First-principles data

With r²SCAN, we obtain for intermetallic MgRu (P21) a calculated density of 6.57 g/cm3, a decomposition energy (negative if stable) of 47 meV/atom, a cohesive energy per atom of 4.07 eV per atom and an electronic DOS g(EF) of 0.55 per eV per atom.